First-principles data

At the DFT (PBE) level, Mg11Bi8 (space group P3m1) shows a ρ_calc of 5.80 g/cm^3, a ΔE vs. competing phases of 44 meV atom⁻¹, an energy of cohesion of 2.10 eV per atom and a density of states at the Fermi energy of 0.36 per eV per atom. According to r2SCAN+rVV10, Bi2Mn2Te5 (space group P-3m1) has a highest magnetic moment on any atom of 4.44 μB, a saturation magnetisation μ_0M_s of 0.00 T and a lowest energy among non-FM spin configurations, referenced to FM of -17 meV per magnetic atom. At the r2SCAN+U level, NaNiF4 (space group C2) shows a computed min. direct gap of 1.13 eV. At the DFT (r2SCAN) level, Hf3SiC2 (space group P6_3/mmc) shows an atomic volume of 14.5 Å3/atom. At the an optimally tuned hybrid level, Be(BF4)F (space group P31c) shows a computed band gap of 15.44 eV. At the DFT (r2SCAN) level, AgPN2 (space group I-42d) shows an E_f of -0.13 eV per atom. At the a learned potential, which relaxed it where DFT didn't level, VFeCo3B5 (space group P2_1/m) shows a MLIP equilibrium volume V_0 of 7.98 Å3/atom, a formation energy (MLIP relaxation, no DFT) of -0.402 eV per atom and a MLIP hull distance at the MLIP-optimized geometry of 45 meV atom⁻¹. According to DFT (PBE), L12 Ni3Si has a magnetic moment per atom of 0.00 μB/atom.